B1 Ca1 Co1 [P4/nmm] / r²SCAN+rVV10 / volume: 17 A^3/atom
wurtsalt ZnZrN₂ / HSE06 / calculated bandgap energy: 3.2 eV